DFT results

We ran DFT (r2SCAN) on Cr on Hf's site in HfZrO4 (space group Pc) (an ordered alloy, in its lowest form at each charge) (remark: not checked against measurements) and found that its ε(0/−1) − E_v is 1.32 eV, its d(E_T − E_V)/dp, 0/-1 level is 11 meV/GPa and its pressure derivative of the (0/-1) level depth below the conduction-band minimum is 2 meV/GPa.
We ran DFT (PBEsol) on one adsorbed Ta atom on an W(110) substrate (no reaction with the surface) (remark: the same calculation in r2SCAN+rVV10 missed its lab check) and found that its −E_ads, relative to the free atom (positive for stable adsorption) is 7.94 eV.
We ran r²SCAN+rVV10 on the reaction GeH2(g) → GeH2* (addition to dangling bonds; the Ge atom bridges the two sites) at two neighbouring rebonded atoms at a step's foot (bare Si and bare Si) on clean Si(001)-(2×1) surface with rebonded SB step edges (slab model with a 4.73 nm² lateral cell) (remark: a structure isn't fully relaxed; the steps were kept buckled, though a level form with spins is lower in some methods) and found that its r(Ge-Si) of the shorter of the two newly formed bonds in the final state is 2.47 Å and its newly formed Ge-Si bond length in the product (longer of two) is 2.47 Å.
When an O atom (neighbours Ga at 1.85 Å (which has 4 O), Ga at 1.89 Å (4 O), Zn at 1.98 Å (4 O)) in amorphous In-Ga-Zn-O (In:Ga:Zn = 1:3:2) (quenched sample no. 1, free of defects, convolved with a 1 eV broadening function, energies calibrated on the observed peak of ZnO) is calculated with r²SCAN with a full core hole (remark: not checked against measurements; a learned potential made the glass), the cross section at the 1st of 3 maxima in the O K-edge NEXAFS spectrum is 1.49 Mb, the maximum cross-section σ_max of O K-edge absorption peak 2 of 3 is 0.55 Mb and the O K-edge XANES intensity at the top of peak 3 of 3 (as a cross section) is 0.36 Mb.
When the aqueous cleavage of the Sb-O bond of Sb(OH)2-OSb(OH)2 (a cluster model of the native oxide of a III-V compound of Sb) by water (in neat water with 3 additional explicit waters, associative route) is calculated with PBE0-D3(BJ)/SMD//B3LYP-D4 (remark: this method missed its lab check), the free energy of activation ΔG_act (25 °C, max. rise from reactants or any prior minimum) is 62.6 kJ/mol and the lg(k/s⁻¹) per bond from Eyring theory in pure H2O at 25 °C is 1.8.
When the Ga_{As} defect in As2Se3 (arsenic selenide) (space group C2/m, #12) (Wyckoff position 4i, 6-fold coordinated by Se at 2.68 Å on average, Δμ_i = 0 for all elements (elemental references)) is calculated with r²SCAN+rVV10 with HSE06 band edges (remark: not checked against measurements), the defect formation energy at mid-gap is -1.11 eV and the lowest-formation-energy charge state at midgap is 0.00 e.
We ran HSE06-D3//r²SCAN+rVV10 on AlCl3 adsorbed on a β-Si3N4(10-10) surface terminated with 4.5 NH2 nm⁻² and 4.5 NH nm⁻² (0.76 intact molecules per nm²) (remark: not checked against measurements; counts from the monomer, though the vapour can be largely dimers) and found that its electronic adsorption energy ΔE_ads, exothermic negative is -2.89 eV.
We ran transition-state theory on PBEsol with r²SCAN+rVV10's prefactor on a single Pt adatom at a close-packed step on the Cu(100) surface (remark: the same calculation in r2SCAN+rVV10 missed its lab check on barriers; the prefactor is assumed, and may be tenfold off) and found that its per-path rate constant for interlayer exchange down the step at 25 °C is 260 s⁻¹, its per-path rate constant for interlayer exchange down the step at 100 °C is 27000 s⁻¹, its per-path rate constant for interlayer exchange down the step at 250 °C is 5.1e+06 s⁻¹ and its per-path rate constant for interlayer exchange down the step at 400 °C is 9.5e+07 s⁻¹.